Calculated properties

Formula	Space group	System	Theory	Remark	Result
InN(0001) with co-adsorbed H on surrounding sites	-	reaction CH3* + H* → CH4(g) (recombinative desorption) at two neighbouring top atoms (In-CH3 and In-H), H on three top atoms in four, 1.30 nm² cell	transition-state theory on HSE06-D3(BJ)//r²SCAN+rVV10	r2SCAN+rVV10 missed its lab check on barriers	common logarithm of the reaction rate constant over the barrier (s⁻¹) at T = 400 °C -1.7; common logarithm of the reaction rate constant over the barrier (s⁻¹) at T = 550 °C 0.9; common logarithm of the reaction rate constant over the barrier (s⁻¹) at T = 700 °C 2.7
Ge(110) surface covered with adsorbed hydrogen	-	reaction SiH3CH3(g) + H* → SiH2CH3* + H2(g) (exchange with a surface group; the two bonds swap partners) at a surface Ge atom, 1.36 nm² cell	r²SCAN+rVV10	not checked against measurements	E$_{ads}$ of the unreacted molecule (negative = bound) -0.19 eV; reaction energy with both reactants and products at infinite separation -0.28 eV; reaction energy ΔE, separated reactants → adsorbed products (before desorption) -0.31 eV; E$_{des}$ of the gaseous product 0.02 eV
bilayer of H-MoSeTe (Se-Mo-Te from the bottom) on H-MoSeTe (Te-Mo-Se from the bottom) midway between AbA BcB and AbA CaC stacking	-	sites lettered from the bottom, anions in capitals	DFT (LDA)	not checked against measurements	stacking energy relative to AbA BcB 24.76 meV per unit cell; interlayer separation measured between the facing planes of atoms 3.084 Å
NiSi2	Fm-3m	interstitial W next to a vacancy of Si, in a hole beside the vacant site	DFT-PBEsol	not checked against measurements; the real crystal may never be dilute in its defects	formation-energy difference from W_Si -0.76 eV; relative formation energy of W (most stable site = 0) under extreme Ni-rich conditions, at which a native defect forms at no energy cost 0.02 eV; relative formation energy of W (most stable site = 0) under extreme Si-rich conditions, at which a native defect forms at no energy cost 1.74 eV; ΔE$_{f}$ relative to the most stable W site (midpoint chemical potentials) 0.67 eV
reaction Ru(Me-amd)2(CO)2* → Ru(Me-amd)2(CO)* + CO* on Ru(0001) precovered with 3.8 NH per nm²	-	1.59 nm² cell, Me-amd: N,N'-dimethylacetamidinate	RPBE//rev-vdW-DF2	the clean surface was searched harder than the layer; it binds differently on the clean surface	ΔΔE_TS (covered − clean, each vs. gas phase) 1.27 eV
HfZrO4	Pc	La on Zr's site next to Sc on Hf's site, polar orthorhombic phase, Hf and Zr in alternate (001) planes, charge -1, spin 1/2, about C1 symmetry, nucleus: Hf with 7 O at 2.03 to 2.26 Å, 3.98 Å from the atom with the most spin	hybrid DFT (HSE06)	this charge is never the stable one; the isotropic part lacks core polarization	¹⁷⁷Hf principal hyperfine coupling constant (smallest in magnitude) 10.2 MHz; ¹⁷⁷Hf A-tensor eigenvalue of intermediate magnitude 10.4 MHz; principal component of A(¹⁷⁷Hf) with the largest absolute value 22.9 MHz
4H-carborundum	P6$_{3}$mc	Be$_{Si}$–Sc$_{Si}$, 4H polytype, charge 0, spin 1/2, on the quasi-cubic site of Si and the quasi-cubic site of Si, about C1 symmetry, nucleus: C with 1 C at 1.50 Å, 1 Be at 1.89 Å, 2 Si at 1.95 Å and 1 Sc at 2.40 Å, 1.5 Å from the atom with the most spin	hybrid DFT (HSE06)	-	smallest-magnitude principal component of the carbon-13 HFC tensor 2.87 MHz; A(¹³C) principal value (second largest in magnitude) 3.09 MHz; ¹³C hyperfine tensor eigenvalue with the largest absolute value 72.5 MHz; core-polarization contribution to the ¹³C isotropic hyperfine coupling constant -25.7 MHz
lone Cr adatom on Cl/Si(111) with every first-layer Si atom bearing one Cl	-	-	r²SCAN+rVV10	this method missed its lab check on metal adatoms; the adatom is metastable, as it's lower once it enters or rearranges the surface	adsorption energy referenced to the isolated gas-phase atom (negative if bound) -1.751 eV
bare Mo(110)	-	band of the B-F stretch of F bonded to B and Mo (one mode per cell) at the reacting site before the step F* + BF2* → BF3 (earlier: BF3 dissociates at its bond to F), 1.1 nm² cell	DFT-PBEsol	not checked against measurements	surface-normal component of the infrared intensity per cell 39 km/mol
rock-salt BaO with 2 Mg for Ba in 16 formula units	-	one quasi-random cell, stress-free, space group Cm, pseudocubic axes a ≤ b ≤ c	DFT (LDA)	not checked against measurements; includes local shifts around the defects	average polar shift of Ba in the a direction 0.083 Å; mean polar off-centring of barium along the b axis 0.083 Å; average polar shift of Ba in the c direction 0.121 Å
gas-phase dissociation P(NH2)(NHtBu)2 → P(NH2)(NHtBu) + NHtBu	-	-	ωB97M-V//ωB97X-D3(BJ)	not checked against measurements	bond dissociation energy (BDE) at 0 K 3.28 eV
V_O with added S near the a-Al$_{2}$O$_{3}$/a-InGaZnO$_{4}$ interface	-	0.7 Å into the amorphous InGaZnO4 from interface 2	hybrid DFT (HSE06)	one site in one model; a lower structure may be missing; the passivant doesn't stay bonded at the defect; includes a wider rearrangement of the stack; an unsure charge correction; its depth differs with its charge; not checked against measurements	passivation reaction energy with bulk orthorhombic S$_{8}$ as atom reservoir (exothermic if negative), Fermi level at midgap of amorphous InGaZnO$_{4}$ -4.44 eV; passivation reaction energy (negative if exothermic) from H$_{2}$S, releasing H$_{2}$, Fermi level at mid-gap of amorphous InGaZnO$_{4}$ -4.01 eV